Computed values

Q: What does DFT (LDA) give for rubidium magnesium iron hydride (Rb2MgFeH6) (P-3m1, No. 164)?
A: The second-order elastic constant C44 is 6.94 GPa, the isotropic Poisson ratio (VRH) is 0.253, the polycrystalline longitudinal sound velocity is 3.782 km/s, the transverse sound velocity v_t of the polycrystalline aggregate is 2.176 km/s and the Θ_D (elastic) is 299.9 K.

Q: What does DFT (r2SCAN) give for Si substituting for Ga (site 2 of 2) in In3Ga2AsSb4 (C2) (1 in 6) (remark: doubtful)?
A: The substitutional energy is 1.41 eV.

Task: estimate the PET-OMat-S (machine-learned potential) result for neutral antisite vanadium on the lithium sublattice (next to 4 Li, 4 N and 2 V) in lithium vanadium nitride (Li7VN4) (P42/nmc, No. 137) (48-atom cell, from the pure elements).
Answer: energy of formation 1.70 eV

Task: estimate the AM05 result for a neutral missing phosphorus atom (VP) in P2 S6 Th1 (P42/m, No. 84) (36-atom cell, from the pure elements) (remark: doubtful: it includes the strain energy of another functional's geometry).
Answer: energy of formation 3.27 eV

Q: What does OFR2 give for cadmium on the magnesium site (CdMg) in magnesium platinum arsenide (MgPt5As) (P4/mmm, No. 123) (1 in 4)?
A: The substitutional energy is 1.68 eV.

Q: What does hybrid DFT (HSE06) give for strontium on the cesium site (SrCs) in cesium chloride (CsCl2) (I4/mmm, No. 139) (1 in 10)?
A: The calculated largest E_g near the Fermi energy is 2.307 eV, the calculated energy gap between occupied and unoccupied states is 2.307 eV, the total spin magnetic moment of the cell is 1 μ_B and the largest local spin magnetic moment μ_spin is 0.460 μ_B.

Task: estimate the hybrid DFT (HSE06) result for MgIrZn2 (I4/mmm).
Answer: density of states within about 0.4 eV of the Fermi energy 0.290 states/eV per atom

Task: estimate the hybrid DFT (HSE06) result for rutile SnO2 (P42/mnm, No. 136).
Answer: calculated largest E_g near the Fermi energy 2.931 eV and calculated energy gap between occupied and unoccupied states 2.931 eV
Experimentally, it has a band gap of 3.6 eV (tetragonal).

Q: What does DFT (PBEsol) give for Br5 Ce1 Cs2 I1 (Cm, No. 8)?
A: The heat of formation is -1.85 eV per atom.

Q: What does r2SCAN+rVV10 give for chromium lithium silicide (Cr9Li2Si16) (P1, No. 1) (close pair) (remark: doubtful: it includes the strain energy of another functional's geometry)?
A: The E(pair) − E(isolated defects) is 0.045 eV.

Q: What does HSE06+D3 give for S2 Sb1 (C2/m, No. 12)?
A: The a-axis lattice constant is 15.17 Å, the unit cell dimension b is 3.894 Å, the lattice parameter c is 11.83 Å, the ρ_calc is 4.233 g cm⁻³, the average nearest-neighbor distance is 2.313 Å and the lattice angle β of the conventional cell is 123.4 degrees.

Task: estimate the DFT (r2SCAN) result for Al6 As1 N5 (P31m, No. 157).
Answer: heat of formation -1.33 eV per atom

Task: estimate the DFT (LDA) result for the (010) surface plane of Bi2 Cl1 In1 S4 (C2/m, No. 12) (5.8 Å film).
Answer: calculated minimum direct band gap 1.139 eV

Task: estimate the hybrid DFT (HSE06) result for Sn substituting for In in Au3In3Sb (R-3) (1 in 12) (remark: doubtful: it includes the strain energy of another functional's geometry).
Answer: substitutional energy 0.27 eV

Task: estimate the PBEsol+DMFT result for the (111) surface plane of Fe (Fm-3m, No. 225) (5.9 Å film).
Answer: max. long-lived d moment (PM state) 0.940 μ_B, instantaneous d-shell moment (maximum over sites) 2.084 μ_B and m*/m_band 2.077

Q: What does v2-sregTM give for a neutral missing platinum atom (VPt) (site 2 of 4) in intermetallic Ta2Pt9Al (P4/mmm, No. 123) (24-atom cell)?
A: The density of states within about 0.4 eV of the Fermi energy is 0.528 states/eV per atom.

Task: estimate the hybrid DFT (HSE06) result for a neutral F vacancy (3-fold site) in BaLaF5 (C2/c) (28-atom cell).
Answer: average nearest-neighbor outward relaxation at the defect site 0.009 Å and largest atomic shift in the host crystal 0.224 Å

Task: estimate the PET-OMat-S (machine-learned potential) result for the (001) surface plane of intermetallic MnIr2Ni6 (P-1, No. 2) (10.8 Å film) (remark: not the ground state).
Answer: E_surf 2.36 J/m²

Task: estimate the DFT (r2SCAN) result for tantalum niobium phosphide (TaNb3P8) (P1, No. 1).
Answer: average distance from Ta to its 11 nearest neighbors 2.759 Å

Task: estimate the SevenNet-l3i5 (machine-learned potential) result for a neutral missing iron atom (VFe) (site 4 of 4) in intermetallic Fe15Co (Pm-3m, No. 221) (32-atom cell, Fe-rich).
Answer: energy of formation 1.40 eV

Q: What does HISS+SOC give for the (11-20) surface of BaGaGeH (P3m1) (8.6 Å film)?
A: The VBM depth below vacuum is 3.98 eV.

Task: estimate the DFT (PBEsol) result for a neutral missing chlorine atom (VCl) (1-fold site) in a sheet of silver gold chloride (AgAuCl4) (36-atom cell).
Answer: electron affinity χ 6.10 eV

Q: What does DFT (PBEsol) give for fluorine on the oxygen site (FO) (site 3 of 9) in lanthanum yttrium scandium oxide (La3YSc2O9) (Cm, No. 8) (1 in 27)?
A: The total spin magnetic moment of the cell is 1 μ_B and the largest local spin magnetic moment μ_spin is 0.043 μ_B.

Q: What does hybrid DFT (HSE06) give for nickel on the tungsten site (NiW) in hP12-WB2 (1 in 16) (remark: doubtful: it includes the strain energy of another functional's geometry)?
A: The substitutional energy is 1.13 eV.